DFT results

compound  space group  system  theory  calculated band gap [eV]
monoclinic MnNbSe3  P2_1/m  lattice parameters set to MnVSe3 values  HISS  0.00
C4H7BrINS2  Cc  -  ωB97X  8.30